{"compound": "Co5AuS8", "space_group": "#216", "method": "r2SCAN meta-GGA", "small-sphere absorption in water over the 400–700 nm range [μm²/μm³]": 14, "small-sphere absorption in water over the 700–1350 nm range [μm²/μm³]": 5.7}
{"compound": "Sc2CBr2", "space_group": "#166", "method": "r2SCAN+rVV10", "ΔE_hull [meV/atom]": 0.0, "E_coh [eV atom⁻¹]": 5.35, "crystallographic density Dx [g/cm3]": 4.38}
{"compound": "Zr3Ni8Pt", "space_group": "#160", "method": "r2SCAN meta-GGA", "enthalpy of formation [eV atom⁻¹]": -0.50}
{"compound": "Cu2AsO5", "space_group": "Cmcm", "method": "HSE06 hybrid DFT", "max. abs. magnetic moment per Cu atom (within atomic spheres) [μB]": 0.88, "max. abs. magnetic moment per O atom (within atomic spheres) [μB]": 0.21}